Simulation summary

We ran GGA-PBE on a slab cut parallel to the (10-10) plane of aluminum nitride (AlN) (about 14 Å thick, with Sc for the outermost Al) and found that its EA is 1.93 eV. When a neutral vacant S site (site 4 of 4) in NbW2VS8 (space group Pmm2, orthorhombic) (24-atom cell) is calculated with PBE+D3(BJ) (remark: doubtful), the net spin magnetisation per cell is 0.000 μB.